Within r2SCAN, F diffusion along the Σ11 (113)[1-10] symmetric tilt grain boundary in fcc Rh (remark: this method missed its lab check) is found to have a migration barrier of the pair of substitutional F and a vacancy on Rh sites (along [1-10]) of 1.41 eV, a migration barrier of the pair of substitutional F and a vacancy on Rh sites (along [33-2]) of 1.95 eV, a migration barrier of the interstitial F (along [1-10]) of 0.31 eV and a migration barrier of the interstitial F (along [33-2]) of 0.93 eV.